{"compound": "reaction Ru(EtCp)2(g) + AlH(CH3)2(g) → RuAl(s) + 14/3 CH3CCH(g) + 5/12 C2H4(g) + 7/6 CH4(g)", "method": "ωB97M(2) with measured sublimation enthalpies and rev-vdW-DF2's formation energy of the solid", "remark": "the same calculation in ωB97M-V missed its lab check", "heat of reaction at 298 K (ΔH) [eV]": 6.57}
{"compound": "Si0.5Ge0.5(100)(2×1) with two H per dimer (one on each atom)", "system": "etch step (*Ge)2(*SiH)Ge• + SF4(g) → (*Ge)2(*SiH)GeF + SF3(g) (the dangling bond taking F from SF4), cell area 1.22 nm²", "method": "r2SCAN+rVV10", "remark": "its k-points omit Γ, so the gap may be too wide; one random arrangement of the alloy", "HOMO level of the slab before the etch step (E_vac = 0) [eV]": -4.99, "position of the slab's lowest empty level prior to reaction, with the vacuum level set to zero [eV]": -4.10}
{"compound": "O-dosed single-layer MoS2, 5.7 O per nm²", "system": "recoil ejection of SO3 from the surface, kick along the outward normal to the group SO3 as a whole with ligands that it shared with its neighbours, which has 1 S-Mo, 1 S-O and 1 O-Mo bonds to the surface and whose S lies 1.18 Å below the highest atom, 1.40 nm² cell at 0 K, one trajectory after a recoil of 3.903 eV", "method": "r2SCAN molecular dynamics", "remark": "may be off, as the trajectory didn't conserve energy well", "maximum attractive force on the departing SO3 [eV/Å]": 4.07, "Δz of SO3 at F_max [Å]": 0.400, "polar emission angle of SO3 on clearing the surface [deg]": 42, "in-plane centre-of-mass kinetic energy of the SO3 group as it comes free [eV]": 0.45, "kinetic part of the SO3 rovibrational energy at escape [eV]": 0.15, "total kinetic energy of the slab atoms at the moment the SO3 comes clear [eV]": 0.59}
{"compound": "scission of surface-bound CH2NH2 into surface-bound CH2 and NH2 on Pt(111)", "method": "non-spin-polarized r2SCAN+rVV10//rev-vdW-DF2", "remark": "the same calculation in rev-vdW-DF2 missed its lab check; these minima needn't be the lowest", "intrinsic forward barrier from the minimum immediately before the transition state [eV]": 1.981, "reverse barrier from the local minimum just after the transition state [eV]": 0.811}